{"compound": "CaHfO2F2", "space_group": "R3m, rhombohedral", "system": "lattice fixed to that of CaTiO2F2", "method": "PBEsol", "mean nearest-neighbor separation [Å]": 2.103, "average Hf-site bond length (first coordination sphere) [Å]": 1.935}
{"compound": "silver copper chromium selenide (AgCuCr2Se4)", "space_group": "Cm, monoclinic", "method": "MACE-MPA-0 (machine-learned potential)", "E_f [eV per atom]": -0.36}
{"compound": "intermetallic RhCo4", "space_group": "R-3m, rhombohedral", "method": "PET-OMat-S (machine-learned potential)", "shear modulus (VRH average) [GPa]": 103.0, "Hill Young's modulus E_H [GPa]": 258.6, "elastic constant C11 [GPa]": 347.8, "elastic constant C12 [GPa]": 106.9, "elastic constant C13 [GPa]": 78.55, "elastic constant C33 [GPa]": 360.6}
{"compound": "Ti2N2O", "space_group": "Cmc21, orthorhombic", "system": "uniaxial strain ε = +1% along [100]", "method": "PBEsol", "strain energy [meV atom⁻¹]": 0.526, "axial stress under uniaxial loading (tensile positive) [GPa]": 1.077}